{"compound": "BN", "system": "Si_{N} in a sheet, substitution level 1/16", "method": "DFT (PBE)", "remark": "doubtful", "ionization energy [eV]": 5.3}
{"compound": "GaAl5P2As4", "space_group": "Cm", "system": "neutral As-on-P antisite, 36-atom cell, from the pure elements", "method": "DFT (PBE)", "E_f [eV]": 0.3}
{"compound": "rhombohedral Zr5C2N3", "space_group": "#166", "method": "DFT (PBE)", "density of states within about 0.4 eV of the Fermi energy [states/eV per atom]": 0.274}
{"compound": "trigonal TaMoSe3Te", "space_group": "#156", "method": "optB88-vdW", "remark": "doubtful", "density of states within about 0.4 eV of the Fermi energy [states/eV per atom]": 0.427}
{"compound": "AuCuIn8", "space_group": "C222", "system": "(010) surface, 17.9 Å film", "method": "DFT (PBEsol)", "workfunction [eV]": 4.0}
{"compound": "rhombohedral InGaS2", "space_group": "#160", "system": "atomically thin sheet, thickness of 2 layers", "method": "PBE+D3(BJ)", "cleavage energy [J m⁻²]": 0.3}
{"compound": "orthorhombic Sc6Al3GaN10", "space_group": "#38", "method": "PET-OMAD-S (machine-learned potential)", "heat of formation [eV atom⁻¹]": -1.6}
{"compound": "Zr2CS MAX phase", "system": "Hf_{Zr}, substitution level 1/16", "method": "DFT (PBEsol)", "density of states within about 0.4 eV of the Fermi energy [states/eV per atom]": 0.217}
{"compound": "monoclinic NaLaAg2Zn2", "space_group": "#8", "method": "DFT (PBEsol)", "shortest interatomic distance [Å]": 2.564}
{"compound": "rhombohedral GaGeTe", "space_group": "#166", "experiment": "a = 4.05, c = 34.65 Å (rhombohedral)", "method": "PBE+D3(BJ)", "a [Å]": 4.070, "c [Å]": 34.60}
{"compound": "hexagonal LaNiZn", "space_group": "#189", "system": "(10-10) surface plane, film 18.9 angstroms in thickness", "method": "DFT-LDA", "density of states within about 0.2 eV of the Fermi energy [states/eV per atom]": 0.774}
{"compound": "orthorhombic Cs3Rb3O2Br2", "space_group": "#69", "method": "MACE-MPA-0 (machine-learned potential)", "Debye characteristic temperature from elastic data [K]": 166.9}
{"compound": "CdAs", "space_group": "Pbca", "system": "(001) surface, 12.2 Å film", "method": "HSE06@PBE", "ionization energy [eV]": 4.9}
{"compound": "WZ InAs", "system": "(10-10) surface plane, film 7.4 angstroms in thickness", "experiment": "InAs (phase not stated): electron affinity 4.9 eV (vacuum-cleaved surface)", "method": "PBEsol+D3", "electron affinity χ [eV]": 3.9}
{"compound": "monoclinic Sc4YN5", "space_group": "#12", "system": "v_{Y}^0, simulation box of 50 atoms", "method": "r2SCAN meta-GGA", "mean radial shift ⟨Δr⟩ of the defect's first neighbours (negative if inward) [Å]": 0.122, "largest displacement of a host atom [Å]": 0.135}
{"compound": "orthorhombic Cd3ZnS2Te2", "space_group": "#35", "system": "Cd_{Te}^0, simulation box of 32 atoms", "method": "DFT-LDA", "calculated largest gap near E_F [eV]": 0.755, "calculated energy of the lowest unoccupied state relative to the highest occupied state [eV]": 0.755}